Computed values

Crystal	Space group	System	Method	Result
Au4AgBa2Sb3	P-4m2	+1.5% uniaxial strain along [110]	optB88-vdW	near-Fermi-level density of states (DOS, window half-width ≈ 0.2 eV) 0.286 states/eV per atom
InGaO3	P61	-2% uniaxial strain along [0001]	r²SCAN	strain-induced change in total energy 1.557 meV per atom; uniaxial tensile stress (negative in compression) -1.498 GPa
Pt9FeW2	P4/mmm	-	r²SCAN-L	near-Fermi-level density of states (DOS, window half-width ≈ 0.4 eV) 1.024 states/eV per atom; degree of spin polarisation around E_F -14.75 %; maximum local spin moment 3.194 Bohr magnetons
PtSn2S3Se3	P3m1	-1.6% biaxial strain in the (0001) plane	r²SCAN+D3(BJ)	calculated min. direct gap 1.429 eV
RbKTiCl6	I-4	-	HSE	volume 28.4 Å^3/atom
PbGe14Si	P3m1	-	GFN1-xTB (tight binding)	near-Fermi-level density of states (DOS, window half-width ≈ 0.4 eV) 0.119 states/eV per atom
SnIrBaO6	P312	-	TM	magnetization M 0.33 Bohr magnetons per atom
ZnLiNaS2	P3m1	-	r²SCAN	directional harmonic mean hole mass ⟨1/m_h*⟩⁻¹ 0.792 m_0